Simulation summary

With r2SCAN, we obtain for monoclinic Y3Cu2Zn4 in C2/m a stiffness matrix element C46 of 0.0 GPa.

Calculations on hexagonal W2Fe3Co in P6_3/mmc with r2SCAN yield a Fe-projected spin moment magnitude from a calculation with spin-orbit coupling of 2.59 μB, a Co-projected spin moment magnitude from a calculation with spin-orbit coupling of 1.81 μB and a total spin magnetization with SOC of 9.37 μB per formula unit.

Calculations on monoclinic Ba3Pd2Sb4 in C2/m with r2SCAN+rVV10 yield a formation energy per atom of -1.0 eV per atom.

With r2SCAN, we obtain for tetragonal Pt2ZnAl in I4/mmm a D(E_F) with spin-orbit interaction of 0.21 per eV per atom and a cohesive energy E_c including the spin-orbit interaction of 4.66 eV per atom.